Q: What does r2SCAN+rVV10 give for wurtzite-structure Ga0.75Sc0.25N with 8.33% of its cation sites occupied by B (cell relaxed to zero stress, single Ga32Sc12B4N48 SQS, all units switched together via the layered hexagonal phase) (remark: not checked against measurements)?
A: The polarization switching barrier is 252.7 meV per formula unit and the energy of the switched state relative to the initial state, with the dopant sites unchanged is 5.4 meV per formula unit.

Q: What does RPBE on rescaled rev-vdW-DF2 geometries give for Pt in place of one Cu atom 3.6 Å below the Cu(100) surface (remark: the same calculation in rev-vdW-DF2 missed its lab check on pure metals)?
A: The E_f(Pt_Cu) with respect to solid Pt and Cu is -0.60 eV and the segregation energy E_seg with respect to the same type of site at a depth of 5.4 Å (negative if this site is favoured) is 0.00 eV.

Task: estimate the r2SCAN result for C trapped at a vacancy of Ni in dinickel silicide (Pnma) (minimum-energy V_Ni site, local environment of C: 3 Ni, 3 Si).
Answer: smallest ħω of the three localized C modes in a rigid host lattice 58 meV, C LVM energy (middle of 3 modes, fixed host) 65 meV and energy of the highest of the three local vibrational modes of C in a frozen host lattice 76 meV

Task: estimate the r2SCAN+rVV10 result for a C atom (in C6H5CoO; bonded to O and Co, and to 3 Rh of the surface) of the adsorbed product of the step CoCp(CO)2 → Co(C5H5)(CO)* + CO* on adsorbate-free Rh (111) facet (coverage 1.01 × 10¹⁴ cm⁻²) (remark: the product may have lower forms).
Answer: C–O bond length 1.23 Å, C–Co bond length 1.82 Å, minimum C–Rh bond distance to the substrate 2.10 Å, maximum bond length r_max(C–Rh_surf) 2.33 Å and height z (z = 0 at the top heavy atom of the adsorbate-free surface) 1.6 Å

Task: estimate the TASK on r2SCAN geometries result for InP:Te (F-43m, [Te] = 1.2×10²¹ cm⁻³, 6.25% of the P sublattice) (non-SOC calculation, ordered array of charge-neutral dopants, undoped r2SCAN+rVV10 cell parameters) (remark: not checked against measurements).
Answer: doping-induced energy shift of the bottom level of the split CB edge manifold -0.094 eV, fraction of conduction-band-edge spectral weight in the lowest of the split levels 90 %, dopant-induced shift of the second-lowest CBM sublevel 0.552 eV and unfolded spectral weight of the second-lowest component of the split conduction band minimum 9 %

Task: estimate the HSE06 (partly with r2SCAN force constants) + T-matrix and Boltzmann transport result for a Cu interstitial in β-carborundum (+1 charge state, excluding phonon scattering by free carriers) (remark: the same calculation in r2SCAN missed its lab check on dopants that give free carriers; the defect's scattering is probably a little low; may not be converged in the phonon mesh).
Answer: 300 K lattice thermal conductivity at a defect density of 1E17 cm-3 538 W/m·K, κ_ph (T = 300 K, n_def = 1 × 10¹⁸ cm⁻³) 512 W/m·K, lattice thermal conductivity (LTC) with 1 × 10^19 defects/cm^3 at room temperature 413 W/m·K and phonon thermal conductivity at room temperature and a defect density of 1 × 10²⁰ cm⁻³ 228 W/m·K

Q: What does transition-state theory on r2SCAN+rVV10 give for the reaction Ru(EtCp)(NC4H4) → C11H12NRu* + H* (by C-H scission; Ru(EtCp)(NC4H4) = (ethylcyclopentadienyl)(pyrrolyl)ruthenium) at a full inhibitor layer of (dimethylamino)trimethylsilane (bound by SiMe3(NMe2) → SiC5H14N* + ½ H2; 1.9 per nm²) on bare (0001) face of ruthenium (1.57 nm² supercell, gas pressure 10 Pa) (remark: not checked against measurements; assumes that the H is carried off; from a constrained structure, not a true saddle; the inhibitors move aside, over an unknown barrier; the top may be a constrained point on the way into the layer; with estimated vibrations)?
A: The base-10 logarithm of the per-site net rate in s⁻¹ at 150 °C, assuming no competing reactions is -3.9, the base-10 logarithm of the per-site net rate in s⁻¹ at 250 °C, assuming no competing reactions is -3.5 and the base-10 logarithm of the per-site net rate in s⁻¹ at 350 °C, assuming no competing reactions is -3.3.

Q: What does HSE06-D3(BJ)//r2SCAN+rVV10 give for the reaction N-H* + butanal → N-(butanal·H)* on a-Si3N4 surface bearing 4.3 NH2 groups and 4.3 NH groups per nm² (slab cell with a surface area of 1.16 nm²) (remark: r2SCAN+rVV10 missed its lab check on barriers; its edge-sharing tetrahedra may be unusually reactive; one patch of a glass that a learned potential made; the slab has a lower form)?
A: The reaction barrier from the adsorbed state is 0.77 eV and the ΔE_TS (vs. separated reactants) is 0.04 eV.

Task: estimate the PBEsol on HSE06 geometries result for the Mg–Zn complex (Mg(Zn)–Zn(Ga)) in indium gallium zinc oxide (P2/m) (Ga and Zn ordered in rows, charge 0, spin 1/2, about C1 symmetry, nucleus: Zn with 4 O at 1.94 to 1.99 Å, part of the defect, 2.54 Å from the atom with the most spin) (remark: the isotropic part lacks core polarization).
Answer: a_iso(⁶⁷Zn) -11.5 MHz and axial component (A∥ − A_iso)/2 of the ⁶⁷Zn hyperfine tensor 3.92 MHz

Q: What does PBEsol on HSE06 geometries give for a Fe interstitial in monoclinic hafnium dioxide (P21/c) (charge +3, spin 3/2, about Ci symmetry, nucleus: O with 3 Hf at 2.07 to 2.08 Å, 3.63 Å from the atom with the most spin, mean of 2 alike)?
A: The isotropic hyperfine parameter a for ¹⁷O is -0.61 MHz, the ¹⁷O dipolar hyperfine coupling T (A∥ = a_iso + 2T) is -0.62 MHz and the site spin magnetisation (Voronoi-cell integration) is 0.008 electrons.

Task: estimate the PBE0-D3(BJ)//ωB97X-D3(BJ) result for the gas-phase dissociation GaMe(NiPr2) → GaMe + NiPr2 (remark: not checked against measurements).
Answer: BDE(0 K) 1.47 eV

Q: What does rev-vdW-DF2//r2SCAN+rVV10 give for the ligand transfer F* + GeCl4 → Cl* + GeFCl3, which hands Cl to a top Al atom (originally bonded to 3 O and 3 F) on (0001) surface of fluorinated α-Al2O3, 15.3 F atoms/nm² (A = 1.37 nm² per surface cell) (remark: not checked against measurements; a surface atom is also pulled from its site; the product has a lower form)?
A: The reaction energy ΔE = E(separated products) − E(separated reactants) is 2.62 eV and the desorption energy of the product molecule is 0.58 eV.

Task: estimate the r2SCAN+rVV10 on rescaled r2SCAN geometries result for interstitial H in Pd (Fm-3m) (most stable site, H taken from H2 gas) (remark: run without spin, though r2SCAN would give the crystal moments).
Answer: dissolution energy neglecting zero-point vibrations -0.12 eV and energy of dissolution (r2SCAN ZPVE included) -0.20 eV

Task: estimate the r2SCAN+rVV10 result for wurtzite-structure AlN with 33.3% of its cation sites occupied by Lu ((0001) film, +1% biaxial strain, one Al32Lu16N48 SQS).
Answer: calculated density 6.129 g/cm^3, effective polar phonon frequency normal to the c axis 570 cm-1 and effective polar phonon frequency parallel to c 465 cm-1

Q: What does optB88-vdW//rev-vdW-DF2 give for the reaction cyclo[C(CH2CH3)CH2CH2CHCH]* → EtCpH* + H* on Ir(211) (EtCpH: 1-ethylcyclopentadiene) (remark: not checked against measurements)?
A: The reaction energy with each species adsorbed separately is -0.69 eV.

Task: estimate the transition-state theory on r2SCAN+rVV10 result for the reaction Si2H6(g) → SiH3* + SiH3* (dissociative adsorption; the two halves go to facing atoms of two dimer rows) at whichever two nearby dimer atoms give the lowest path (bare Si and bare Si) on clean Si(001) 2×1 surface, four-dimer cell (lateral cell area of 1.18 nm²) (remark: this method missed its lab check on barriers; a spin crossing wasn't calculated; a state with two lone dangling bonds may have a lower, spin-polarized form).
Answer: base-10 logarithm of the per-site rate (s⁻¹, per free site) of barrier crossing from the gas at 1 Torr and 400 °C 2.3, base-10 logarithm of the per-site rate (s⁻¹, per free site) of barrier crossing from the gas at 1 Torr and 600 °C 2.3, base-10 logarithm of the per-site rate (s⁻¹, per free site) of barrier crossing from the gas at 1 Torr and 800 °C 2.3, base-10 logarithm of the per-site rate (s⁻¹, per free site) of barrier crossing from the gas at 1 Torr and 1000 °C 2.4, log10 of the rate coefficient in s⁻¹ for crossing the barrier out of the adsorbed state at 400 °C 8.8 and log10 of the rate coefficient in s⁻¹ for crossing the barrier out of the adsorbed state at 600 °C 9.6

Q: What does rev-vdW-DF2 give for Pt(cyclo[CH2CH2CHCHCH2CHCHCH]) adsorbed on Si-terminated PtSi(011) (axes b < a < c)?
A: The closest Pt(ads)–Si(surf) contact is 2.45 Å, the shortest bond from adsorbate Pt to surface Pt is 2.77 Å, the closest C(ads)–Si(surf) contact is 1.93 Å, the maximum Pt–C bond distance in the adsorbate is 2.23 Å and the max. C-C bond length (adsorbate) is 1.55 Å.

Q: What does rev-vdW-DF2 give for the band of the rock of CH3 bonded to N (mixed with the N-C stretch of CH2 bonded to C and N; the higher in wavenumber of 2 such; 3 modes per cell) at the reacting site after the step Ge-H* + Hf(NEtMe)4 → Ge-Hf(NEtMe)3* + HNEtMe on Ge(100)-(2×1):H with one H bonded to each Ge of every dimer (A_cell = 1.3 nm²) (remark: not checked against measurements; the product may have lower forms)?
A: The infrared intensity per cell for polarization perpendicular to the surface is 22 km/mol.

Q: What does ωB97M(2)//PBE0-D3(BJ) give for the gas-phase reaction LuI3 → LuI2 + I (remark: not checked against measurements)?
A: The bond dissociation energy at 298 K (as an enthalpy) is 359.7 kJ mol⁻¹.

Task: estimate the r2SCAN+rVV10 result for the reaction Mg-O + H2O → Mg-OH + H-O of one molecule with one Mg-O bond in MgAl2O4 (amorphous) (at one 2.27 Å bond picked for a low transition state, with the attacked Mg bonded to 5 O, and the leaving O to 2 Al and 2 Mg at angles of 86°, 89° and 127° to the bond, in the product) (remark: a learned potential made the glass; other bonds change too).
Answer: net charge on the attacked Mg by Bader partitioning 1.70 e, leaving O Bader charge -1.53 e, Bader effective charge of the O atom originating from the molecule -1.46 e and Bader charge on the transferred H atom 0.62 e

Q: What does r2SCAN-D4//ωB97X-D3(BJ) give for the vapor-phase elimination of atomic Cl from TiCl3(OAc) to give TiCl2(OAc) (remark: not checked against measurements)?
A: The BDE(0 K) is 3.65 eV.

Task: estimate the LAK on r2SCAN geometries result for an In atom (bonded to 6 O at 2.10 to 2.32 Å) (the higher in coupling of 2 such) in amorphous In-Ga-Zn oxide (In:Ga:Zn = 10:1:1) (defect-free, quenched sample 2) (remark: such values missed their lab check, which had only other elements; a learned potential made the glass).
Answer: nuclear quadrupole interaction constant C_Q(¹¹⁵In) 135 MHz

Q: What does HSE06+rVV10 on r2SCAN+rVV10 geometries give for one Ag atom on free-standing pristine monolayer 1T-PtS2 (where it lands, in a periodic sheet of 48 atoms) (remark: the spin state depends on the k-mesh)?
A: The HOMO level, with the atom-side vacuum level as zero is -4.97 eV and the ε_LUMO relative to E_vac on the atom's side is -4.34 eV.

Task: estimate the r2SCAN ΔSCF on HSE06 geometries result for a Si atom (bonded to 1 O at 1.68 Å and 3 Si at 2.33 to 2.44 Å; 0.8 Å into the Si0.5Ge0.5 from the interface) in a stack of SiO2 on strain-relaxed Si0.5Ge0.5(001) (remark: atoms' shifts narrowly missed their lab check; one small model of the interface; the alloy is an ordered stand-in; the frozen core made Si's shifts 12% too large in test molecules).
Answer: Si 2p binding energy shift relative to the average inside the Si0.5Ge0.5 layer 0.70 eV